Computed values

Formula, Symmetry, Case, Functional, Remark, Result
monoclinic ordered W0.8Mo0.2Si2(100) surface, "C2/m, no. 12", t_film = 8.3 Å, SCAN+rVV10, -, average DOS within approximately ±0.2 eV of the Fermi level 0.401 states/eV per atom
InS, -, "Ga_In center in a sheet, 1-in-18 replacement", DFT-r2SCAN, -, valence band maximum below the vacuum level 6.5 eV
trigonal Hf3S2SeTe3, "P31m, no. 157", -, optB88-vdW, without LO-TO splitting, ω_max(Γ) 271 1/cm
monoclinic CuGe2P3, "Cc, no. 9", "neutral V_P center (site 1 of 3), 36 atoms per supercell", DFT-r2SCAN, -, average outward displacement of the defect's nearest neighbors 0.011 angstrom; maximum host-atom displacement 0.324 angstrom
cubic Cr2Ru, "Fd-3m, no. 227", -, DFT-r2SCAN, -, lattice parameter a 6.617 angstrom
IrRh3Cu3, P63/m, "(0001) surface, 4.3 Å film", DFT-r2SCAN, -, WF 5.1 eV
monoclinic Ga2Ge2O7, "C2/m, no. 12", -, HSE12, -, computed min. direct gap 5.163 eV
hexagonal Y5NiPb3, "P6_3/mcm, no. 193", "Ag_Ni center, 1-in-4 replacement", DFT-PBEsol, -, ΔE_sub 0.2 eV
Au7Ag5, C2/m, "Pd substituting for Ag (next to 5 Ag and 7 Au), 1 in 15", r2SCAN+rVV10+SOC, doubtful: it includes the strain energy of another functional's geometry, ΔE_sub -0.2 eV
monoclinic CaV2O6, "C2/c, no. 15", "W_V center, 1-in-8 replacement", DFT-r2SCAN, -, total spin magnetic moment of the cell 1 Bohr magnetons; maximum spin magnetic moment on a single atom 0.655 Bohr magnetons
tetragonal RbLi2F3(100) surface, "I4/mmm, no. 139", t_film = 7.7 Å, DFT-r2SCAN, -, E_vac − E_CBM 0.5 eV
tetragonal NbVMn2(110) surface, "P4/mmm, no. 123", t_film = 8.3 Å, vdW-DF2, "doubtful: the run may have ended in a false, metastable or unconverged electronic or spin state", average DOS within approximately ±0.2 eV of the Fermi level 0.967 states/eV per atom; DOS spin polarization near E_F -1.55 %; maximum spin magnetic moment on a single atom 0.091 Bohr magnetons
monoclinic PbSnO3(100) surface, "C2/m, no. 12", t_film = 12.5 Å, PET-OMAD-S (machine-learned potential), -, surface energy 0.4 J m⁻²
tetragonal Y2CuGa(110) surface, "P4/mmm, no. 123", t_film = 7.3 Å, DFT-HSE06, doubtful: it includes the strain energy of another functional's geometry, surface energy 1.1 J m⁻²
La4N2O, -, "(11-20) film, around 9 Å in thickness, indices relative to the ordered structure's axes, outermost La exchanged for Gd", DFT-r2SCAN, doubtful: the cell isn't fully relaxed, average DOS within approximately ±0.2 eV of the Fermi level 0.331 states/eV per atom; DOS spin polarization near E_F 12.59 %; maximum spin magnetic moment on a single atom 6.979 Bohr magnetons
TiCo3, -, "(0001) film, ≈8-Å-thick layer", DFT-PBEsol, -, average DOS within approximately ±0.2 eV of the Fermi level 1.111 states/eV per atom; DOS spin polarization near E_F -52.62 %; maximum spin magnetic moment on a single atom 1.367 Bohr magnetons
Ta3AlC2 MAX phase, -, "Li_Al center, 1-in-8 replacement", PET-OMat-S (machine-learned potential), -, ΔE_sub 1.3 eV
tetragonal Sc2RuZn4(100) surface, "P4/nmm, no. 129", t_film = 10.0 Å, HISS, -, average DOS within approximately ±0.2 eV of the Fermi level 0.203 states/eV per atom
hexagonal CeSn(10-10) surface, "P6_3/mmc, no. 194", t_film = 7.5 Å, BEEF-vdW, -, WF 4.2 eV
cubic Nb3Sn, -, "Mo_Nb center, 1-in-24 replacement", r2SCAN+D3(BJ)-ATM+SOC, -, ΔE_sub 0.2 eV
tetragonal YSc2N3(100) surface, "P4/nmm, no. 129", t_film = 8.2 Å, DFT-r2SCAN, -, E_vac − E_CBM 2.8 eV
monoclinic CaCu8Zn4, "C2/m, no. 12", "Hg_Zn center, 1-in-8 replacement", DFT (LDA), -, average DOS within approximately ±0.4 eV of the Fermi level 0.349 states/eV per atom
monoclinic KRb5Br6, "Cm, no. 8", -, DFT-r2SCAN, -, Hill shear modulus 6.67 GPa; Hill-averaged Young's modulus 17.27 GPa; mixing energy relative to RbBr and KBr in the R3m structure 0.679 meV per atom; Hill-averaged Poisson ratio 0.294; longitudinal acoustic velocity (polycrystalline average) 2.666 km s⁻¹; v_t (polycrystal) 1.439 km s⁻¹
Ba2Se3, Cmc21, -, DFT-HSE06, -, computed min. direct gap 1.808 eV